Simulation summary

According to DFT (PBEsol), trigonal magnesium zinc oxide (MgZn$_4$O$_5$) (#156) (+1% biaxial strain in (0001), no Poisson relaxation) has an E(ε) − E(0) of 2.042 meV per atom and an average in-plane stress (σ$_{xx}$ + σ$_{yy}$)/2 (tensile > 0) of 3.101 GPa.

At the DFT (PBEsol) level, orthorhombic tantalum niobium arsenide (TaNbAs$_2$) (#44) (+2.4% (100) biaxial strain) shows an E(ε) − E(0) of 15.31 meV per atom and an average in-plane stress (σ$_{xx}$ + σ$_{yy}$)/2 (tensile > 0) of 5.913 GPa.

At the DFT (PBEsol) level, Ba2ZrTiO6 (Pmm2) (+1.6% uniaxial strain along [100]) shows an E(ε) − E(0) of 2.643 meV per atom and a uniaxial stress (tension positive) of 3.928 GPa.

According to PET-MAD-S 1.6 (machine-learned potential), GaAlN2 (P3m1) (+2% uniaxial strain along [1-100]) has an E(ε) − E(0) of 4.009 meV per atom and a uniaxial stress (tension positive) of 6.048 GPa.

According to MACE-MPA-0 (machine-learned potential), orthorhombic intermetallic MoAg (#65) (uniaxial [100] strain of -1.2%) has an E(ε) − E(0) of 0.192 meV per atom and a uniaxial stress (tension positive) of -0.298 GPa.

At the DFT (PBEsol) level, trigonal Sn$_3$S$_2$Se (#164) (+1% [11$\bar{2}$0] uniaxial strain, lateral dimensions fixed) shows an E(ε) − E(0) of 0.711 meV per atom and a uniaxial stress (tension positive) of 0.979 GPa.

At the PET-MAD-S 1.6+D3(BJ) (machine-learned potential) level, orthorhombic zirconium titanium oxide (ZrTi$_3$O$_8$) (#21) (+2.4% (010) biaxial strain) shows an E(ε) − E(0) of 11.76 meV per atom and an average in-plane stress (σ$_{xx}$ + σ$_{yy}$)/2 (tensile > 0) of 6.526 GPa.

According to MACE-MPA-0 (machine-learned potential), hexagonal cadmium sulfide (CdS) (#186) (uniaxial [0001] strain of -0.75%) has an E(ε) − E(0) of 0.290 meV per atom and a uniaxial stress (tension positive) of -0.467 GPa.

At the PET-OMat-S (machine-learned potential) level, orthorhombic niobium molybdenum nitride (Nb$_7$MoN$_8$) (#25) (+1.6% (010) biaxial strain) shows an E(ε) − E(0) of 10.75 meV per atom and an average in-plane stress (σ$_{xx}$ + σ$_{yy}$)/2 (tensile > 0) of 9.805 GPa.

At the DFT (PBEsol) level, orthorhombic silver niobium oxide (AgNbO$_3$) (#63) (+1% [001] uniaxial strain, lateral dimensions fixed) shows an E(ε) − E(0) of 1.135 meV per atom and a uniaxial stress (tension positive) of 3.619 GPa.

According to SevenNet-0 (machine-learned potential), 4H-ZnS (P63mc) (+3.6% biaxial strain in the (0001) plane, other dimensions held) has an E(ε) − E(0) of 25.63 meV per atom and an average in-plane stress (σ$_{xx}$ + σ$_{yy}$)/2 (tensile > 0) of 5.200 GPa.

According to PET-MAD-S 1.6 (machine-learned potential), orthorhombic Hf$_2$SnZrSi$_4$O$_{16}$ (#71) (-1.2% (001) biaxial strain) has an E(ε) − E(0) of 4.279 meV per atom and an average in-plane stress (σ$_{xx}$ + σ$_{yy}$)/2 (tensile > 0) of -5.830 GPa.